DFT results

IrPt2Cu3 (space group Pmmm), on the lattice of CoPt2Cu3 | r2SCAN meta-GGA | B_0: 279 GPa
AlSc4N5 (space group I4/m) | PET-MAD-S 1.6 (machine-learned potential) | B_0: 208 GPa
tetragonal FeCo5Al4 (space group P4/mmm) | PET-OMat-S (machine-learned potential) | B_0: 172 GPa
tetragonal BaVMnP2 (space group I-4m2) | PET-OMat-S (machine-learned potential) | B_0: 56 GPa
CoAuCuBi3 (space group P-3m1) | MACE-MPA-0 (machine-learned potential) | B_0: 69 GPa
trigonal CsPdO6Br (space group P312), using the CsPdO6I cell parameters | GGA-PBEsol | B_0: 41 GPa
rhombohedral PtAuAg2 (space group R-3m) | EAM (force field) | B_0: 156 GPa
Cs2Se5 (space group C2/m) | GGA-PBEsol | B_0: 16 GPa
Pd6NiBi (space group P4/mmm) | GGA-PBEsol | B_0: 173 GPa
Ca2TaPt4Si3 (space group P-4m2) | PET-OMat-S (machine-learned potential) | B_0: 131 GPa
tetragonal Hf2Ir2Co2InGa (space group P-4m2) | PET-OMat-S (machine-learned potential) | B_0: 162 GPa
monoclinic BaCuMnSe3 (space group P2_1/m) | SevenNet-0 (machine-learned potential) | B_0: 41 GPa